With r2SCAN, we obtain for NbScSr2O6 [C2/m, #12] a V_zz at the Sr nucleus of -3.59 ×10²¹ V/m², a η_Q(Sr) of 0.48, an absolute value of the nuclear quadrupole coupling constant of strontium of 26.5 MHz, a highest Sr NQR frequency of 4.34 MHz, a V_zz at the Sc nucleus of -0.55 ×10²¹ V/m² and a η_Q(Sc) of 0.67.

With r2SCAN, we obtain for UEuBa2O6 [P21/c, #14] a density of states at the Fermi level of 1.07 per eV per atom.

Calculations on Ru5TaTi4 [P4/mmm, #123] with r2SCAN yield a rigidity modulus of 116 GPa, a Young's modulus of 299 GPa, a Poisson's ratio σ of 0.29, a density ρ of 9.94 g/cm3, an incompressibility K of 237 GPa and a universal anisotropy index A^U of 0.26.

With r2SCAN, we obtain for Al4Zn3Sr2Ge [P-4m2, #115] a n(Zn 3d) per atom summed over filled states of 9.9, a centroid of the occupied Zn 3d PDOS (E_F = 0) of -7.55 eV, a n(Al 3p) per atom summed over filled states of 2.8, a centroid of the occupied Al 3p PDOS (E_F = 0) of -2.73 eV, a n(Ge 4s) per atom summed over filled states of 1.4 and a centroid of the occupied Ge 4s PDOS (E_F = 0) of -8.83 eV.

Calculations on Rh2AlNa2O6 [C2/m, #12] with r2SCAN yield a cell volume per atom of 11.1 Å³ per atom.

Calculations on Rb5TaS4F2 [Amm2] with r²SCAN+rVV10 yield a n(Rb 4p) per atom summed over filled states of 6.0, a Rb 4p-band center vs. VBM (occupied states) of -9.81 eV, a n(Ta 5d) per atom summed over filled states of 3.6, a Ta 5d-band center vs. VBM (occupied states) of -2.19 eV, a n(S 3p) per atom summed over filled states of 4.9 and a S 3p-band center vs. VBM (occupied states) of -1.22 eV.

Calculations on NaBa4Re3O12 [Im-3m] with r2SCAN yield an average Bader charge of Na of 0.87 e, an average Bader charge of Ba of 1.60 e, an average Bader charge of Re of 2.48 e and an average Bader charge of O of -1.23 e.

With r2SCAN, we obtain for PuCa4H10 [R-3m, #166] a nearest-neighbour Pu–H distance of 2.30 angstrom and a nearest-neighbour Ca–H distance of 2.33 angstrom.